O-vacancy defect near the interface of an amorphous HfO2 film on amorphous InGa3Zn2O8, 5.0 Å into the amorphous InGa3Zn2O8 from interface 1, at a site bonded to 2 Ga + 1 Zn | HISS (remark: one site in one model; one charge is only metastable; includes a wider rearrangement of the stack; a lower structure may be missing; the same calculation in HSE06 missed its lab check) | defect level (+2/+1) above E_V of a-InGa3Zn2O8 5.27 eV
O_i point defect near the interface of a-Al2O3 on a-InGa3Zn2O8, 0.9 Å into the amorphous InGa3Zn2O8 from interface 2, bonded to 1 Al + 1 In + 1 O at charge +2, bonded to 1 Ga + 1 In + 1 Zn at charge -2 | HSE06 hybrid DFT (remark: one site in one model; includes a wider rearrangement of the stack; the defect moves or rebonds away from this site; not converged with the cell's size; its depth differs with its charge; this method missed its lab check) | defect level (0/-2) above E_V of a-InGa3Zn2O8 1.58 eV | (0/-2) charge transition level below the CBM of amorphous InGa3Zn2O8 1.28 eV | defect level (0/-2) above E_V of a-Al2O3 1.20 eV | (0/-2) charge transition level below the CBM of amorphous Al2O3 4.24 eV